SnWTe2Se2 (space group P-1, triclinic) by optB88-vdW (remark: doubtful: the cell and its end members may not have kept one structure) => energy of mixing from WSnTe4 and WSnSe4 in the Imma structure -9.763 meV/atom